| Crystal | Space group | Case | Theory | Remark | Result |
|---|---|---|---|---|---|
| Zr<sub>3</sub>Ge | P4<sub>2</sub>/n | Ge 3d photoelectron line, reference: germanium, in space group 227 | DFT (r2SCAN) | - | binding energy with respect to E<sub>F</sub> 27.97 eV; core-level shift -1.39 eV; initial-state contribution to the core-level shift -1.19 eV; relaxation contribution to the binding energy shift -0.21 eV |
| CoNiSi<sub>4</sub> | P4/mmm | Ni 2p3/2 photoelectron line | hybrid DFT (HSE06) | The crystal has few states at the Fermi level, so the lifted electron may raise that level in the supercell, and the energy with it. In r2SCAN such crystals' lines lay up to 0.8 eV above those with the electron taken out | binding energy with respect to E<sub>F</sub> 852.31 eV |
| Bi2Te3-type In<sub>2</sub>Te<sub>3</sub> | - | In 3d photoelectron line, reference: indium, in space group 139 | DFT (r2SCAN) | - | binding energy with respect to E<sub>F</sub> 443.99 eV; core-level shift 0.09 eV; initial-state contribution to the core-level shift -0.16 eV; relaxation contribution to the binding energy shift 0.25 eV |
| β-FeB | Pnma | B 1s photoelectron line, reference: ZrB2, in space group 191 | DFT (r2SCAN) | - | binding energy with respect to E<sub>F</sub> 187.97 eV; core-level shift 0.07 eV; initial-state contribution to the core-level shift 0.32 eV; relaxation contribution to the binding energy shift -0.24 eV |
| Ta2B | I4/mcm | B 1s core level, reference: ZrB2, in space group 191 | DFT (r2SCAN) | - | binding energy with respect to E<sub>F</sub> 187.29 eV; core-level shift -0.61 eV; initial-state contribution to the core-level shift -0.30 eV; relaxation contribution to the binding energy shift -0.31 eV |
| NiPt<sub>3</sub>Si<sub>4</sub> | P2<sub>1</sub>/m | Pt 4f photoelectron line, reference: platinum, in space group 225 | DFT (r2SCAN) | - | binding energy with respect to E<sub>F</sub> 73.12 eV; core-level shift 2.05 eV; initial-state contribution to the core-level shift 1.32 eV; relaxation contribution to the binding energy shift 0.73 eV |
| SbTe | P-3m1 | Sb 3d photoelectron line, reference: antimony, in space group 166 | DFT (r2SCAN) | - | binding energy with respect to E<sub>F</sub> 528.66 eV; core-level shift 0.46 eV; initial-state contribution to the core-level shift 0.30 eV; relaxation contribution to the binding energy shift 0.16 eV |
| HgSn<sub>2</sub>Bi<sub>2</sub> | I4/mmm | Bi 4f photoelectron line, reference: bismuth, in space group 166 | DFT (r2SCAN) | - | binding energy with respect to E<sub>F</sub> 156.90 eV; core-level shift -0.10 eV; initial-state contribution to the core-level shift 0.17 eV; relaxation contribution to the binding energy shift -0.27 eV |
| ScCo12B6 | R-3m | B 1s core level, reference: ZrB2, in space group 191 | DFT (r2SCAN) | - | binding energy with respect to E<sub>F</sub> 187.37 eV; core-level shift -0.53 eV; initial-state contribution to the core-level shift -0.25 eV; relaxation contribution to the binding energy shift -0.28 eV |
| fluorite-type AuGa<sub>2</sub> | - | Au 4f photoelectron line, reference: gold, in space group 225 | DFT (r2SCAN) | - | binding energy with respect to E<sub>F</sub> 85.46 eV; core-level shift 1.46 eV; initial-state contribution to the core-level shift 1.46 eV; relaxation contribution to the binding energy shift 0.00 eV |
| Ta3Al2C | P4132 | C 1s core level, reference: graphite, in space group 194 | DFT (r2SCAN) | - | binding energy with respect to E<sub>F</sub> 282.50 eV; core-level shift -1.90 eV; initial-state contribution to the core-level shift -0.70 eV; relaxation contribution to the binding energy shift -1.19 eV |
| Fe<sub>2</sub>AlB<sub>2</sub> MAB phase | - | B 1s photoelectron line, reference: ZrB2, in space group 191 | DFT (r2SCAN) | - | binding energy with respect to E<sub>F</sub> 188.09 eV; core-level shift 0.19 eV; initial-state contribution to the core-level shift 0.31 eV; relaxation contribution to the binding energy shift -0.11 eV |